Calculated properties

crystal & symmetry & theory & result \\
\hline
tumchaite (Na2ZrSi4O11·2H2O) & - & r²SCAN & quadrupole coupling size (Zr) 25.1 MHz; highest NQR line (Zr) 7.08 MHz \\
ZnDyRbTe3 & Cmcm & r2SCAN+rVV10 shifted to the HSE06 gap & refractive index at long wavelengths 2.56; electronic permittivity 6.53; refractive index at 589 nm 2.85; birefringence at long wavelengths 0.169; birefringence at 589 nm 0.328; onset of direct absorption at 1 per μm 2.26 eV \\
AgEuSeF & P4/nmm & r²SCAN & interband ε2 (0.5 eV) 3.2; interband ε2 (0.75 eV) 2.5; interband ε2 (1 eV) 5.7; interband ε2 (1.25 eV) 2.6; interband ε2 (1.5 eV) 1.9; interband ε2 (2 eV) 0.63 \\
Cs2GeP2 & Ibam & r2SCAN+rVV10 & elastic constant (C44) -0.1 GPa; elastic constant (C55) 12.2 GPa; elastic constant (C66) 2.9 GPa \\
SnKCsTe2Se & P-1 & r2SCAN+rVV10 & mean Bader basin volume (Cs) 40.0 Å³; mean Bader basin volume (K) 23.6 Å³; mean Bader basin volume (Sn) 24.8 Å³; mean Bader basin volume (Te) 53.3 Å³; mean Bader basin volume (Se) 45.8 Å³ \\
InPt3O6 & Cmmm & r²SCAN & permittivity at 633 nm (ε1) 10; permittivity at 633 nm (ε2) 4.8 \\
NaCsSb2 & Pnma & r2SCAN+rVV10 & electrons per atom (filled shells, Cs 5p) 6.0; band centre from the Fermi level (filled shells, Cs 5p) -9.72 eV; electrons per atom (filled shells, Sb 5s) 1.7; band centre from the Fermi level (filled shells, Sb 5s) -9.31 eV; electrons per atom (filled shells, Sb 5p) 3.8; band centre from the Fermi level (filled shells, Sb 5p) -2.50 eV \\
VAl & Cmmm & r²SCAN & interband ε2 (3 eV) 19; interband ε2 (5 eV) 7.9 \\